Computed values

Compound	Symmetry	Case	Theory	Remark	Equilibrium activation energy of diffusion by Mo vacancies, from its most stable site (Mo-rich) [eV]	Equilibrium activation energy of diffusion by Mo vacancies, from its most stable site (Si-rich) [eV]
cubic Mo₃Si (trimolybdenum silicide)	Pm3̄n, #223	Y dissolved, rich limits set by the pure elements or spontaneous vacancies, ignoring other compounds	PBEsol on r2SCAN geometries	the same calculation in r2SCAN missed its lab check	5.06	4.57